DFT results

According to PBEsol, As substituting for P (site 5 of 7) in Ga2Al5P7 in R3m (1 in 21) has a substitution energy of 0.32 eV.